formula & symmetry & system & method & result \\
\hline
Ba$_{2}$ScSnTe$_{5}$ & Cmc2$_{1}$, No. 36 & 119Sn nuclear gamma resonance (NGR) spectrum & r2SCAN+rVV10 & Sn IS vs. CaSnO$_{3}$ or SnO$_{2}$ 2.92 mm/s; QS(Sn) -0.93 mm/s; EFG V$_{zz}$ (Sn) 10.0 ×10²¹ V/m²; EFG asymmetry parameter η at the Sn site 0.87 \\
LaCuSnTeSe2 & Cmcm & 119Sn Mössbauer spectrum & r2SCAN+rVV10 & Sn IS vs. CaSnO$_{3}$ or SnO$_{2}$ 3.85 mm/s; QS(Sn) -0.25 mm/s; EFG V$_{zz}$ (Sn) 2.65 ×10²¹ V/m²; EFG asymmetry parameter η at the Sn site 0.89 \\
CuInSn & C2/m, No. 12 & 119Sn nuclear gamma resonance (NGR) spectrum & DFT (r2SCAN) & Sn IS vs. CaSnO$_{3}$ or SnO$_{2}$ 2.43 mm/s; QS(Sn) 0.85 mm/s; EFG V$_{zz}$ (Sn) -10.1 ×10²¹ V/m²; EFG asymmetry parameter η at the Sn site 0.31 \\
Y6SnSe4 & Cmcm & 119Sn Mössbauer spectrum & r2SCAN+rVV10 & Sn IS vs. CaSnO$_{3}$ or SnO$_{2}$ 1.77 mm/s; QS(Sn) 0.92 mm/s; EFG V$_{zz}$ (Sn) -10.6 ×10²¹ V/m²; EFG asymmetry parameter η at the Sn site 0.55 \\
BaPdPtSn & R3m & 119Sn Mössbauer spectrum & DFT (r2SCAN) & Sn IS vs. CaSnO$_{3}$ or SnO$_{2}$ 1.57 mm/s; QS(Sn) -1.21 mm/s; EFG V$_{zz}$ (Sn) 14.6 ×10²¹ V/m²; EFG asymmetry parameter η at the Sn site 0.00 \\
AgGa$_{11}$Sn & C2/m, No. 12 & 119Sn nuclear gamma resonance (NGR) spectrum & DFT (r2SCAN) & Sn IS vs. CaSnO$_{3}$ or SnO$_{2}$ 2.72 mm/s; QS(Sn) -1.26 mm/s; EFG V$_{zz}$ (Sn) 14.4 ×10²¹ V/m²; EFG asymmetry parameter η at the Sn site 0.58 \\
BaSnI$_{4}$ & C2/m, No. 12 & 119Sn nuclear gamma resonance (NGR) spectrum & r2SCAN+rVV10 & Sn IS vs. CaSnO$_{3}$ or SnO$_{2}$ 4.05 mm/s; QS(Sn) 0.20 mm/s; EFG V$_{zz}$ (Sn) -2.16 ×10²¹ V/m²; EFG asymmetry parameter η at the Sn site 0.85 \\
Tl$_{2}$Pt$_{3}$SnS$_{6}$ & P-3m1, No. 164 & 119Sn nuclear gamma resonance (NGR) spectrum & DFT (r2SCAN) & Sn IS vs. CaSnO$_{3}$ or SnO$_{2}$ 1.61 mm/s; QS(Sn) -0.90 mm/s; EFG V$_{zz}$ (Sn) 10.9 ×10²¹ V/m²; EFG asymmetry parameter η at the Sn site 0.00 \\
Ag$_{2}$SnBi & Pbcm, No. 57 & 119Sn nuclear gamma resonance (NGR) spectrum & r2SCAN+rVV10 & Sn IS vs. CaSnO$_{3}$ or SnO$_{2}$ 2.40 mm/s; QS(Sn) -0.48 mm/s; EFG V$_{zz}$ (Sn) 5.66 ×10²¹ V/m²; EFG asymmetry parameter η at the Sn site 0.38 \\
Ca$_{5}$Sn$_{2}$As$_{6}$ & Pbam, No. 55 & 119Sn nuclear gamma resonance (NGR) spectrum & r2SCAN+rVV10 & Sn IS vs. CaSnO$_{3}$ or SnO$_{2}$ 1.65 mm/s; QS(Sn) 0.23 mm/s; EFG V$_{zz}$ (Sn) -2.55 ×10²¹ V/m²; EFG asymmetry parameter η at the Sn site 0.74 \\
SnBaF6 & R-3, #148 & tin-119 Mössbauer spectra & DFT (r2SCAN) & Sn IS vs. CaSnO$_{3}$ or SnO$_{2}$ -0.27 mm/s; QS(Sn) 0.41 mm/s; EFG V$_{zz}$ (Sn) -4.90 ×10²¹ V/m²; EFG asymmetry parameter η at the Sn site 0.00 \\
BiCuSnS4 & Imma & 119Sn Mössbauer spectrum & DFT (r2SCAN) & Sn IS vs. CaSnO$_{3}$ or SnO$_{2}$ 1.45 mm/s; QS(Sn) 0.45 mm/s; EFG V$_{zz}$ (Sn) -5.40 ×10²¹ V/m²; EFG asymmetry parameter η at the Sn site 0.30 \\
Cu2ZnSnSe4 & I-42m & 119Sn Mössbauer spectrum & DFT (r2SCAN) & Sn IS vs. CaSnO$_{3}$ or SnO$_{2}$ 1.92 mm/s; QS(Sn) -0.10 mm/s; EFG V$_{zz}$ (Sn) 1.22 ×10²¹ V/m²; EFG asymmetry parameter η at the Sn site 0.00 \\
Hf$_{2}$Ni$_{2}$Sn & P4/mbm, No. 127 & 119Sn nuclear gamma resonance (NGR) spectrum & DFT (r2SCAN) & Sn IS vs. CaSnO$_{3}$ or SnO$_{2}$ 1.45 mm/s; QS(Sn) -0.81 mm/s; EFG V$_{zz}$ (Sn) 9.74 ×10²¹ V/m²; EFG asymmetry parameter η at the Sn site 0.00 \\
ZrAgZnSn & Pmmm & 119Sn Mössbauer spectrum & DFT (r2SCAN) & Sn IS vs. CaSnO$_{3}$ or SnO$_{2}$ 1.85 mm/s; QS(Sn) -1.94 mm/s; EFG V$_{zz}$ (Sn) 23.4 ×10²¹ V/m²; EFG asymmetry parameter η at the Sn site 0.15 \\
NiCu$_{14}$Sn & Amm2, No. 38 & 119Sn nuclear gamma resonance (NGR) spectrum & DFT (r2SCAN) & Sn IS vs. CaSnO$_{3}$ or SnO$_{2}$ 1.47 mm/s; QS(Sn) 0.64 mm/s; EFG V$_{zz}$ (Sn) -7.14 ×10²¹ V/m²; EFG asymmetry parameter η at the Sn site 0.74 \\
ZrNiAl-type LaPtSn & - & 119Sn nuclear gamma resonance (NGR) spectrum & DFT (r2SCAN) & Sn IS vs. CaSnO$_{3}$ or SnO$_{2}$ 1.84 mm/s; QS(Sn) -0.66 mm/s; EFG V$_{zz}$ (Sn) 7.91 ×10²¹ V/m²; EFG asymmetry parameter η at the Sn site 0.00 \\
YRh$_{2}$Sn & I4/mmm, No. 139 & 119Sn nuclear gamma resonance (NGR) spectrum & DFT (r2SCAN) & Sn IS vs. CaSnO$_{3}$ or SnO$_{2}$ 1.52 mm/s; QS(Sn) 0.07 mm/s; EFG V$_{zz}$ (Sn) -0.79 ×10²¹ V/m²; EFG asymmetry parameter η at the Sn site 0.00 \\
Au$_{6}$Al$_{2}$Sn & C2/m, No. 12 & 119Sn nuclear gamma resonance (NGR) spectrum & DFT (r2SCAN) & Sn IS vs. CaSnO$_{3}$ or SnO$_{2}$ 2.14 mm/s; QS(Sn) -1.39 mm/s; EFG V$_{zz}$ (Sn) 16.7 ×10²¹ V/m²; EFG asymmetry parameter η at the Sn site 0.00 \\
La2Zn3Ga4Sn & P-4m2 & 119Sn Mössbauer spectrum & DFT (r2SCAN) & Sn IS vs. CaSnO$_{3}$ or SnO$_{2}$ 1.91 mm/s; QS(Sn) 0.88 mm/s; EFG V$_{zz}$ (Sn) -10.6 ×10²¹ V/m²; EFG asymmetry parameter η at the Sn site 0.00 \\
La12Ir6Sn & Im-3 & 119Sn Mössbauer spectrum & DFT (r2SCAN) & Sn IS vs. CaSnO$_{3}$ or SnO$_{2}$ 1.90 mm/s; QS(Sn) 0.00 mm/s \\
SrCaSn(PO$_{4}$)$_{2}$ & P2$_{1}$/m, No. 11 & 119Sn nuclear gamma resonance (NGR) spectrum & DFT (r2SCAN) & Sn IS vs. CaSnO$_{3}$ or SnO$_{2}$ 2.94 mm/s; QS(Sn) 2.68 mm/s; EFG V$_{zz}$ (Sn) -32.4 ×10²¹ V/m²; EFG asymmetry parameter η at the Sn site 0.03 \\
SnGe2Se3 & P3m1 & 119Sn Mössbauer spectrum & r2SCAN+rVV10 & Sn IS vs. CaSnO$_{3}$ or SnO$_{2}$ 3.52 mm/s; QS(Sn) 0.36 mm/s; EFG V$_{zz}$ (Sn) -4.34 ×10²¹ V/m²; EFG asymmetry parameter η at the Sn site 0.00 \\
Sc$_{3}$Ru$_{2}$RhSn$_{3}$ & P-62m, No. 189 & 119Sn nuclear gamma resonance (NGR) spectrum & DFT (r2SCAN) & Sn IS vs. CaSnO$_{3}$ or SnO$_{2}$ 1.66 mm/s; QS(Sn) -1.19 mm/s; EFG V$_{zz}$ (Sn) 14.3 ×10²¹ V/m²; EFG asymmetry parameter η at the Sn site 0.18 \\